compound; space group; system; theory; remark; result
amorphous 1:1:4 indium-gallium-zinc oxide; -; "O atom (bonded to 4 Zn; 2.73 Å from the defect) at an O vacancy holding one H (charge +1; as H on metal; the missing O was bonded to 4 Zn; nearest metals Zn at 1.9 Å, Zn at 2.1 Å, Zn at 2.4 Å, Zn at 2.8 Å and Zn at 2.9 Å)"; LAK on r²SCAN geometries; "such values missed their lab check; a learned potential made the glass"; ¹⁷O C_Q -3.29 MHz
amorphous In-Ga oxide (In:Ga = 2:1); -; "In atom (with a share of the trapped electrons; neighbours O at 2.18, 2.18, 2.18 and 2.21 Å; nearest metal In at 2.82 Å; 1.88 Å from the defect) at an O vacancy holding one H (charge -1; as H on metal; the missing O was bonded to 2 In and 1 Ga; nearest metals In at 1.4 Å, In at 1.9 Å, Ga at 2.2 Å, In at 3.4 Å and In at 3.4 Å)"; LAK on r²SCAN geometries; "such values missed their lab check, which had only other elements; a learned potential made the glass; metals trap two of the electrons, and in HSE06 such forms are almost never as stable as charge +1"; "¹¹⁵In quadrupole coupling C_Q (eQV_zz/h) 285 MHz; asymmetry ηQ of the quadrupole coupling tensor 0.76"
the gas-phase dissociative electron attachment e⁻ + Te(NMe2) → Te + NMe2⁻; -; -; B2GP-PLYP-D3(BJ)//ωB97X-D3(BJ); not checked against measurements; thermochemical threshold Eth(0 K) 1.44 eV
tetragonal (P42/nmc) HfO2 with Sc on 12.5% of the cation sites and compensating vacancies on 3.12% of the O sites; -; clamped to the polar phase's (111) plane at 0% biaxial strain, in its own lowest orientation, one quasi-random Hf28Sc4O62 cell; LDA; "not checked against measurements; the tetragonal cell is distorted, and is tetragonal only on average"; "pseudocubic short-axis length 5.018 Å; middle pseudocubic lattice parameter 5.020 Å; largest of the three pseudocubic cell lengths 5.085 Å"
ScRuGe; P-62m, #189; r2SCAN-relaxed structure; PBEsol + Boltzmann transport with a constant mean free path; "the same calculation in r2SCAN missed its lab check; the mean Hall coefficient's sign depends on the scattering that is assumed; so anisotropic that a polycrystal's value can lie far from the mean; numerically unsure, as it hardly conducts in one direction"; nH(295 K) from the magnitude of the mean Hall coefficient 0.540 ×10²² cm⁻³
the gas-phase reaction Al(Me-amd)(C2H5)2 → AlH(Me-amd)(C2H5) + C2H4; -; Me-amd: N,N'-dimethylacetamidinate; optB88-vdW//PBE0-D3(BJ); the same calculation in ωB97M-V missed its lab check on main-group barriers; Eyring activation enthalpy at 298 K (single step) 181.8 kJ mol⁻¹
Si replacing Co at the coincidence heterointerface of CoSi(001) in the B20 structure and the N-terminated (111) face of TiN; -; 1.15 nm² per antisite atom, 6:15 surface unit cells, rotation angle 0°, misfit strains of 1.5% and -2.4% taken up by TiN; PBEsol; "the same calculation in r2SCAN missed its lab check; an idealized interface, with no sites tried inside the TiN; the interface was relaxed in a higher electronic state"; work-of-separation change per antisite atom, Rice–Wang, CoSi fracture surface (embrittling if negative) 0.27 eV
second transition state in the aqueous cleavage of the Hf-O bond of Hf(OH)3-OHf(OH)3 (a cluster model of HfO2) by NH2OH (by its O); -; "3 further explicit waters, etchant at 1 mol/L, a path on which the metal first binds the new group; at this point: H transfer"; ωB97M-V/SMD//B3LYP-D4; -; "Wiberg bond order between the central Hf and the leaving O 0.47; partial charge on the central Hf from IAO population analysis 1.70 e; IAO charge on the leaving O -0.86 e"